Simulation summary

Task: estimate the r2SCAN+rVV10 result for the etch step (*Si)2(*SiF)Si• + CHF3(g) → (*Si)2(*SiF)SiF + CHF2(g) (the dangling bond taking F from CHF3) on Si(100) 2×1 with both atoms of every dimer bearing one F (1.18 nm² surface cell) (remark: not checked against measurements).
Answer: reactant adsorption energy before reaction (negative means binding) -0.33 eV, reaction energy from the separated reactants to the separated products -0.28 eV, ΔE from separated reactants to adsorbed products, prior to desorption -0.62 eV and energy of the desorbed gaseous product relative to its adsorbed state 0.34 eV

Q: What does ωB97M-V//r2SCAN+rVV10 give for the ligand transfer F* + Hhfac → hfac* + HF, which hands hfac to a top Si atom (originally bonded to 3 O and 1 F) on α-cristobalite SiO₂(101) at a surface fluorine density of 4.9 nm⁻² (1.63 nm² surface cell) (remark: not checked against measurements)?
A: The reactant adsorption energy before reaction (negative means binding) is -0.52 eV, the reaction energy from the separated reactants to the separated products is 0.67 eV, the ΔE from separated reactants to adsorbed products, prior to desorption is 0.61 eV, the energy of the desorbed gaseous product relative to its adsorbed state is 0.05 eV and the reaction energy from the separated reactants to the separated products, in the surface's lowest form found is 0.48 eV.